Simulation summary

With GFN1-xTB (tight binding), we obtain for NbS₂ [#205] (remark: doubtful: this method may have relaxed the cell to another structure than the given one) a polycrystalline shear modulus in the Voigt-Reuss-Hill approximation of 18.21 GPa, a VRH-averaged elastic modulus E of 50.50 GPa and an energy per atom referenced to the R3m structure of 7.55 meV/atom.
Calculations on Co₅CuNi [#107] with EAM (force field) yield a polycrystalline shear modulus in the Voigt-Reuss-Hill approximation of 64.92 GPa, a VRH-averaged elastic modulus E of 172.5 GPa, an elastic modulus C11 of 283.7 GPa, an elastic modulus C12 of 76.64 GPa, an elastic modulus C13 of 145.1 GPa and an elastic modulus C33 of 209.9 GPa.
Calculations on CdMg5S6 [P3m1] with r2SCAN yield a polycrystalline shear modulus in the Voigt-Reuss-Hill approximation of 20.48 GPa, a VRH-averaged elastic modulus E of 55.23 GPa, an elastic modulus C11 of 95.07 GPa, an elastic modulus C12 of 46.67 GPa and an elastic modulus C13 of 40.24 GPa.
Calculations on ordered Hf₀.₂₅Zr₀.₇₅Sb₀.₅As₀.₅ [#156] with HSE06 yield a polycrystalline shear modulus in the Voigt-Reuss-Hill approximation of 65.01 GPa, a VRH-averaged elastic modulus E of 164.9 GPa, an elastic modulus C11 of 169.6 GPa, an elastic modulus C12 of 81.39 GPa, an elastic modulus C13 of 93.97 GPa and an elastic modulus C33 of 192.7 GPa.
With rev-vdW-DF2, we obtain for NaCl-type SeSn (started as rocksalt) a polycrystalline shear modulus in the Voigt-Reuss-Hill approximation of 30.63 GPa, a VRH-averaged elastic modulus E of 76.75 GPa, an energy per atom referenced to the Cmcm structure of -8.85 meV/atom, a VRH Poisson's ratio of 0.253, an aggregate compressional wave velocity VP of 3.925 km/s and a polycrystalline shear wave velocity of 2.257 km/s. Measurements on SeSn (Pnma) find a longitudinal speed of sound of 2730 m/s (ultrasonic pulse echo) and a transverse speed of sound of 1250 m/s (ultrasonic pulse echo). Measurements on SeSn (α, Pnma) find a shear modulus of 16 GPa, a Young's modulus of 39 GPa and a Poisson's ratio of 0.22.
Calculations on F₆FeK [#148] with PET-OMat-S (machine-learned potential) yield a polycrystalline shear modulus in the Voigt-Reuss-Hill approximation of 6.62 GPa, a VRH-averaged elastic modulus E of 17.69 GPa, an elastic modulus C11 of 28.58 GPa, an elastic modulus C12 of 15.29 GPa, an elastic modulus C13 of 10.12 GPa and an elastic modulus C33 of 34.51 GPa.
Calculations on Ag₂Cl₆GaNa [#146] with PBEsol yield a polycrystalline shear modulus in the Voigt-Reuss-Hill approximation of 8.97 GPa, a VRH-averaged elastic modulus E of 24.80 GPa, an elastic modulus C11 of 55.37 GPa, an elastic modulus C12 of 36.86 GPa and an elastic modulus C13 of 25.68 GPa.
With SevenNet-0 (machine-learned potential), we obtain for Al₄P₄SZn [#160] a polycrystalline shear modulus in the Voigt-Reuss-Hill approximation of 30.48 GPa, a VRH-averaged elastic modulus E of 81.21 GPa, an elastic modulus C11 of 124.9 GPa, an elastic modulus C12 of 60.49 GPa, an elastic modulus C13 of 54.31 GPa and an elastic modulus C33 of 138.9 GPa.
Calculations on AgAsCa [#189] with r2SCAN yield a polycrystalline shear modulus in the Voigt-Reuss-Hill approximation of 40.49 GPa, a VRH-averaged elastic modulus E of 101.0 GPa, an energy per atom referenced to the P63mc structure of -38.39 meV/atom, a VRH Poisson's ratio of 0.248, an aggregate compressional wave velocity VP of 4.580 km/s and a polycrystalline shear wave velocity of 2.652 km/s.
Calculations on Bi2CF2 [P-3m1] with r²SCAN+rVV10 yield a polycrystalline shear modulus in the Voigt-Reuss-Hill approximation of 33.25 GPa, a VRH-averaged elastic modulus E of 88.62 GPa, an elastic modulus C11 of 143.9 GPa, an elastic modulus C12 of 93.12 GPa, an elastic modulus C13 of 61.85 GPa and an elastic modulus C33 of 100.9 GPa.
With EAM (force field), we obtain for Ta₂TiW₄ [#12] a polycrystalline shear modulus in the Voigt-Reuss-Hill approximation of 107.6 GPa, a VRH-averaged elastic modulus E of 279.8 GPa, a VRH Poisson's ratio of 0.300, an aggregate compressional wave velocity VP of 4.792 km/s, a polycrystalline shear wave velocity of 2.562 km/s and a Debye temperature ΘD from the average sound velocity of 334.2 K.
Calculations on Cr₁₁Si₅ [#221] with MACE-MPA-0 (machine-learned potential) yield a polycrystalline shear modulus in the Voigt-Reuss-Hill approximation of 64.50 GPa, a VRH-averaged elastic modulus E of 174.2 GPa, an elastic modulus C11 of 257.8 GPa, an elastic modulus C12 of 162.4 GPa, an elastic modulus C44 of 78.95 GPa and a VRH Poisson's ratio of 0.350.
With SevenNet-l3i5 (machine-learned potential), we obtain for ScNi4Zn [F-43m] a polycrystalline shear modulus in the Voigt-Reuss-Hill approximation of 54.19 GPa, a VRH-averaged elastic modulus E of 146.2 GPa, an elastic modulus C11 of 214.7 GPa, an elastic modulus C12 of 135.6 GPa, an elastic modulus C44 of 66.89 GPa and a VRH Poisson's ratio of 0.349.
Calculations on MnTiF6 [P-1] with PBEsol yield a polycrystalline shear modulus in the Voigt-Reuss-Hill approximation of 19.27 GPa, a VRH-averaged elastic modulus E of 37.10 GPa, a maximum local spin moment of 4.285 μ_B, a VRH Poisson's ratio of -0.037, an aggregate compressional wave velocity VP of 3.467 km/s and a polycrystalline shear wave velocity of 2.495 km/s.
With PET-MAD-S 1.6+D3(BJ) (machine-learned potential), we obtain for AgCl₄Li₃ [#160] a polycrystalline shear modulus in the Voigt-Reuss-Hill approximation of 6.06 GPa, a VRH-averaged elastic modulus E of 16.94 GPa, an elastic modulus C11 of 35.43 GPa, an elastic modulus C12 of 21.37 GPa, an elastic modulus C13 of 21.44 GPa and an elastic modulus C33 of 51.70 GPa.
Calculations on ordered Mo₀.₅W₀.₅S₁.₂₅Te₀.₇₅ [#156] with r²SCAN+rVV10 yield a polycrystalline shear modulus in the Voigt-Reuss-Hill approximation of 38.64 GPa, a VRH-averaged elastic modulus E of 93.29 GPa, an elastic modulus C11 of 198.1 GPa, an elastic modulus C12 of 42.29 GPa, an elastic modulus C13 of 12.08 GPa and an elastic modulus C33 of 52.72 GPa.
Calculations on CaY2O4 [Fd-3m] with MACE-MPA-0+D3(BJ) (machine-learned potential) yield a polycrystalline shear modulus in the Voigt-Reuss-Hill approximation of 41.66 GPa, a VRH-averaged elastic modulus E of 111.2 GPa, an elastic modulus C11 of 146.9 GPa, an elastic modulus C12 of 94.10 GPa, an elastic modulus C44 of 56.58 GPa and a VRH Poisson's ratio of 0.334.
Calculations on ordered TiMnNiGa₀.₅Al₀.₅ [#115] with LDA yield a polycrystalline shear modulus in the Voigt-Reuss-Hill approximation of 97.50 GPa, a VRH-averaged elastic modulus E of 252.7 GPa, an elastic modulus C11 of 340.9 GPa, an elastic modulus C12 of 128.0 GPa, an elastic modulus C13 of 149.2 GPa and an elastic modulus C33 of 320.5 GPa.
Calculations on Ti3S [P6322] with r2SCAN yield a polycrystalline shear modulus in the Voigt-Reuss-Hill approximation of 28.82 GPa, a VRH-averaged elastic modulus E of 80.36 GPa, an elastic modulus C11 of 171.3 GPa, an elastic modulus C12 of 108.7 GPa, an elastic modulus C13 of 102.2 GPa and an elastic modulus C33 of 168.8 GPa.
Calculations on BaAgAlF6 [P312] with PBEsol yield a polycrystalline shear modulus in the Voigt-Reuss-Hill approximation of 14.72 GPa, a VRH-averaged elastic modulus E of 40.66 GPa, an elastic modulus C11 of 89.48 GPa, an elastic modulus C12 of 70.50 GPa and an elastic modulus C13 of 42.51 GPa.
Calculations on Zr2PdSi2 [Immm] with PET-OMat-S (machine-learned potential) yield a polycrystalline shear modulus in the Voigt-Reuss-Hill approximation of 86.10 GPa, a VRH-averaged elastic modulus E of 214.5 GPa, a VRH Poisson's ratio of 0.246, an aggregate compressional wave velocity VP of 6.184 km/s, a polycrystalline shear wave velocity of 3.591 km/s and a Debye temperature ΘD from the average sound velocity of 459.9 K.
With PET-OMat-S (machine-learned potential), we obtain for ordered Sr₁.₅Ca₁.₅Pb₅ [#5] a polycrystalline shear modulus in the Voigt-Reuss-Hill approximation of 9.83 GPa, a VRH-averaged elastic modulus E of 26.42 GPa, a VRH Poisson's ratio of 0.343, an aggregate compressional wave velocity VP of 2.302 km/s, a polycrystalline shear wave velocity of 1.124 km/s and a Debye temperature ΘD from the average sound velocity of 117.5 K.
With PET-MAD-S 1.6+D3(BJ) (machine-learned potential), we obtain for Be2Zn3S5 [R3m] a polycrystalline shear modulus in the Voigt-Reuss-Hill approximation of 43.35 GPa, a VRH-averaged elastic modulus E of 111.1 GPa, an elastic modulus C11 of 146.9 GPa, an elastic modulus C12 of 54.28 GPa, an elastic modulus C13 of 45.84 GPa and an elastic modulus C33 of 177.7 GPa.
Calculations on GeHg₃O₄ [#1] with MACE-MPA-0+D3(BJ) (machine-learned potential) yield a polycrystalline shear modulus in the Voigt-Reuss-Hill approximation of 11.93 GPa, a VRH-averaged elastic modulus E of 31.55 GPa, a VRH Poisson's ratio of 0.323, an aggregate compressional wave velocity VP of 2.306 km/s, a polycrystalline shear wave velocity of 1.180 km/s and a Debye temperature ΘD from the average sound velocity of 150.5 K.